When a free-standing (101) film of 4 cation layers cut from polar orthorhombic (Pca21) ZrO2 (polar axis c, with 3 H2O taken up on each face and 1 × (H⁺ taken off on the positive face and H⁺ added on the negative face) per 37 Å² cell) is calculated with LDA on r2SCAN+rVV10 geometries (remark: not checked against measurements; sensitive to the arrangement of H), the vacuum level at the polarization's positive face minus that at its negative face is -0.38 eV. We ran LDA on r2SCAN+rVV10 geometries on an isolated slab with 8 metal-atom layers built from bulk ferroelectric Pca21 Hf0.5Zr0.5O2 in the (011) orientation (polar axis c, Hf and Zr in alternate planes, with 1 × (F⁻ added on the positive face and H⁺ added on the negative face) per 37 Å² cell) (remark: not checked against measurements; sensitive to the arrangement of H) and found that its vacuum level at the polarization's positive face minus that at its negative face is 2.32 eV. When a free-standing (001) film of 6 cation layers cut from polar orthorhombic (Pca21) HfO2 (polar axis c, with 2 HF taken up on each face per 26 Å² cell, faces named by its polarization as cut) is calculated with r2SCAN+rVV10 (remark: not checked against measurements; the film left that phase as it relaxed, and what it became depends on the search; sensitive to the arrangement of H), the vacuum level at the polarization's positive face minus that at its negative face is 0.35 eV. When a free-standing (0001) film of 2 cation layers cut from wurtzite (P63mc) ZnO (2×2 cell, with 2 × (F⁻ added on the positive face and H⁺ added on the negative face) per 36 Å² cell) is calculated with HSE06 on r2SCAN+rVV10 geometries (remark: not checked against measurements; sensitive to the arrangement of H), the vacuum level at the polarization's positive face minus that at its negative face is 1.61 eV. When a substrate-free film of 6 cation layers cut parallel to (0001) from a wurtzite-type AlN crystal (P63mc) (2×2 cell, with 2 × (Cl⁻ added on the positive face and H⁺ added on the negative face) per 33 Å² cell) is calculated with PBEsol on r2SCAN+rVV10 geometries (remark: not checked against measurements; sensitive to the arrangement of H), the vacuum level at the polarization's positive face minus that at its negative face is -0.81 eV. When a substrate-free film of 2 cation layers cut parallel to (0001) from a wurtzite-type GaN crystal (P63mc) (2×2 cell, with 3 × (OH⁻ added on the positive face and H⁺ added on the negative face) per 35 Å² cell) is calculated with r2SCAN+rVV10 (remark: not checked against measurements; sensitive to the arrangement of H), the vacuum level at the polarization's positive face minus that at its negative face is 2.33 eV.